Simulation summary

According to rev-vdW-DF2, O₃ on clean Ta(110) (coverage 0.81 per nm², reacted: split into 3 × O (on Ta), 2 O-O bonds opened) (remark: the same calculation in r2SCAN+rVV10 missed its lab check) has an adsorption energy of the reacted state relative to the gas-phase molecule (negative if exothermic) of -16.51 eV.

At the r2SCAN+rVV10 level, Zr(NMe2)4 adsorbed on bare monoclinic ZrO2(-111) (coverage 0.75 per nm², reacted: split into ZrC6H18N3 (on O and Zr) and C2H6N (on Zr), 1 Zr-N bond opened) (remark: not checked against measurements; other products may be lower) shows an adsorption energy of the reacted state relative to the gas-phase molecule (negative if exothermic) of -3.98 eV.

According to rev-vdW-DF2, SiBr₄ on clean Mo(110) (coverage 0.89 per nm², reacted: split into SiBr (on Mo) and 3 × Br (on Mo), 3 Br-Si bonds opened) (remark: the same calculation in r2SCAN+rVV10 missed its lab check) has an adsorption energy of the reacted state relative to the gas-phase molecule (negative if exothermic) of -6.72 eV.

At the r2SCAN+rVV10 level, H2S adsorbed on hydroxylated monoclinic HfO2(-111), with 2.3 terminal OH, 2.3 bridging OH and 2.3 H2O per nm² (coverage 0.76 per nm², reacted: split into SH (on Hf) and H (on O), 1 S-H bond opened) (remark: not checked against measurements; other products may be lower) shows an adsorption energy of the reacted state relative to the gas-phase molecule (negative if exothermic) of -0.81 eV.